DFT results

amorphous-phase ZrF4, reaction ZrH2* + F* + H2(g) → ZrH3* + HF(g) at a top Zr atom (originally bonded to 6 F), 1.39 nm^2 surface supercell / HSE06-D3(BJ)//r2SCAN+rVV10 (remark: not checked against measurements; one site of one small amorphous model) / reaction energy ΔE for taking up the ligand 1.64 eV
C-type yttria, antimony-on-yttrium substitution (SbY), charge -3, spin 1/2, on the Y site with 6 O at a mean 2.28 Å, about C2 symmetry, nucleus: O with 4 Y at 2.19 to 2.33 Å, 3.73 Å from the atom with the most spin, mean of 2 alike / PBEsol on HSE06 geometries (remark: this charge is never the stable one) / ¹⁷O Fermi contact term -14.0 MHz / uniaxial hyperfine constant b of the oxygen-17 nucleus (A∥ = a + 2b) -4.08 MHz / C_Q(¹⁷O) -0.52 MHz / N↑ − N↓ in the atom's Voronoi cell 0.049 electrons
monoclinic HfO2(001) hydroxylated to 7.6 bridged OH groups/nm², surface O atom (bonded to H and Hf, and to Zr of the adsorbate; 0.4 Å above the adsorbate-free surface's top heavy atom) beside reacted Zr(NMe2)4 (turned into C8H26N4Zr (with H2 from the slab, on O)), coverage = 0.95/nm2 / r2SCAN on r2SCAN+rVV10 geometries (remark: other products may be lower) / Bader charge on O in the ground state -1.35 e / final-state Bader charge of O, including the core-hole charge -0.85 e
amorphous oxide of In and Zn in the atomic ratio 2:1, O atom (bonded to 2 In and 2 Zn; 3.13 Å from the defect) at an O vacancy holding one H (charge +1; as H on metal; the missing O was bonded to 3 In and 1 Zn; nearest metals In at 2.1 Å, Zn at 2.4 Å, In at 2.6 Å, In at 2.7 Å and In at 3.0 Å) / r²SCAN (remark: not checked against measurements; a learned potential made the glass; includes a lasting rearrangement of the glass; without the cell's charged background, about 0.2 eV higher per unit of positive charge; with the core hole its sign may differ) / O 1s BE shift (initial state only) vs. mean O BE of the defect-free film 0.24 eV / initial-state ΔBE(O 1s) vs. the same atom without the defect 0.03 eV
In diffusion along the (10-12)[1-210] symmetric tilt grain boundary in hcp Ru / GGA-PBEsol (remark: the same calculation in r2SCAN missed its lab check) / migration energy of the In–vacancy pair on Ru sites along [1-210] 2.81 eV / migration energy of the In–vacancy pair on Ru sites along [10-1-1] 3.46 eV
amorphous carbon-doped silicon oxide (SiCOH) with a methyl/Si molar ratio of one third (represented by Si30C10O55H30), reaction Si-CH3 + CH3OH → Si-OCH3 + CH4 of one molecule with one Si-CH3 bond, for one 1.83 Å Si–C bond selected for low product energy, attacked Si coordinated by 3 O and 1 C, leaving C by 3 H and 1 Si, at 110°, 111° and 112° to the breaking bond / rev-vdW-DF2 on r2SCAN+rVV10 geometries (remark: not checked against measurements; the glass is a bond-switching model) / energy of the pre-reaction complex relative to the gas-phase molecule and the bare glass -0.37 eV
amorphous oxide of Ga and Zn in the atomic ratio 2:1, O atom (bonded to 1 Ga and 2 Zn; 3.97 Å from the defect) at interstitial H (charge +1; as a hydroxyl; nearest metals Ga at 2.3 Å, Ga at 2.4 Å, Ga at 2.6 Å, Zn at 2.6 Å and Zn at 3.0 Å) / HSE06 on r2SCAN geometries (remark: such values missed their lab check; a learned potential made the glass) / ¹⁷O NMR quadrupolar coupling parameter C_Q 5.20 MHz
monoclinic gallium(III) oxide, osmium-on-gallium substitution (OsGa), charge +2, spin 3/2, on the Ga site with 6 O at a mean 2.00 Å, about Cs symmetry, nucleus: O with 2 Ga at 1.89 Å and 1 Os at 1.94 Å, 1.94 Å from the atom with the most spin / HSE / principal component of A(¹⁷O) with the smallest absolute value -1.29 MHz / ¹⁷O HFC principal value A_ii (second largest in magnitude) 4.38 MHz / ¹⁷O HFC principal value A_ii (greatest in magnitude) -13.7 MHz / core correction A_1c to the ¹⁷O Fermi-contact hyperfine coupling 5.73 MHz
cubic cobalt in No. 225, bromine interstitial migration, ferromagnetic, on the way Br takes a site of Co and pushes that atom out, at the highest saddle for diffusion in three dimensions, Br next to 12 Co, host Co displaced off the lattice sites / RPBE / Br vibrational energy ħω (lowest of three modes, frozen host lattice) 13 meV / second-lowest of the three local vibrational mode energies of Br (host atoms fixed) 15 meV / highest Br vibrational frequency ħω in the rigid-lattice approximation 20 meV
amorphous Ga-Zn oxide (Ga:Zn = 5:1), Ga atom (bonded to 6 O at 1.93 to 2.25 Å), defect-free, quenched sample 6 / HSE06 on r2SCAN geometries (remark: such values missed their lab check; a learned potential made the glass) / ⁷¹Ga NMR quadrupolar coupling parameter C_Q 13.8 MHz
Si(111) with a monolayer of F (one on each outermost Si atom), etch step (*Si)SiF3 + Cl2(g) → *SiCl + SiClF3(g) (Cl2 breaking the last Si-Si back bond; once the site has reacted with 2 F2), supercell cross-section 1.15 nm² / r2SCAN+rVV10 (remark: an adsorbed atom starts beneath the surface; may include the relief of strain in an etched pit) / length of the newly formed Si–Cl bond in the product 2.11 Å
W incorporated on an interfacial Ni lattice site in a commensurate NiAl(110)/Ru(0001) heterostructure, substitution on the most open Ni site at one solute atom per 0.93 nm², 8:15 surface-cell supercell, twisted 30°, Ru strained by -0.2% and -2.2% / r²SCAN (remark: not checked against measurements; an idealized interface, with no sites tried inside the Ru) / energy change on moving the solute from a substitutional site in bulk NiAl to the segregation site -0.95 eV
quartz (silicon dioxide) in No. 154, complex formed by the copper interstitial and a hafnium-on-silicon substitution (Cu_i–Hf_Si), charge 0, spin 1/2, about C1 symmetry, nucleus: O with 1 Si at 1.59 Å and 1 Hf at 1.98 Å, 2.56 Å from the atom with the most spin / HSE (remark: this charge is never the stable one) / p-orbital spin population in the atom's PAW sphere 0.065 electrons
amorphous In-Zn oxide (In:Zn = 1:1), O atom (bonded to 4 Zn; 3.49 Å from the defect) at an O vacancy (charge +2; the missing O was bonded to 1 In and 2 Zn; nearest metals Zn at 2.0 Å, In at 2.1 Å, Zn at 2.4 Å, Zn at 3.4 Å and Zn at 3.4 Å) / HSE06 on r2SCAN geometries (remark: such values missed their lab check; a learned potential made the glass; includes a lasting rearrangement of the glass) / ¹⁷O NMR quadrupolar coupling parameter C_Q -1.85 MHz
rutile germania, palladium interstitial migration, path: the lowest for long-range travel along one line, charge 0 / r²SCAN (remark: a rival form or path lies close; not checked against measurements) / ΔP_min, lowest principal value of the transition-state elastic dipole tensor less the orientational average of the ground-state one (P > 0 for expansion) -7.3 eV / second-largest eigenvalue of the migration dipole tensor P_sad − ⟨P_gs⟩, ground state averaged over its orientations, positive sign for dilation 2.2 eV / largest principal value of the saddle-point elastic dipole tensor relative to the orientationally averaged ground-state dipole tensor (positive for lattice expansion) 5.5 eV
SiO2/Si0.75Ge0.25(001) system with the in-plane lattice parameter fixed to that of Si, O atom (bonded to 2 Si at 1.62 to 1.63 Å with an angle of 147°; 2.3 Å from the defect's centre; 4.5 Å into the amorphous SiO2 from the interface) at an O vacancy (charge 0; 5.6 Å into the amorphous SiO2 from the interface) in a stack / PBEsol ΔSCF on HSE06 geometries (remark: atoms' shifts narrowly missed their lab check; one small model of the interface; the alloy is an ordered stand-in) / O 1s binding energy shift relative to the average inside the defect-free amorphous SiO2 -0.32 eV / initial-state O 1s CLS vs. the mean line of the defect-free a-SiO2 interior 0.04 eV / O 1s CLS, screening part (ref. mean line inside defect-free a-SiO2) -0.36 eV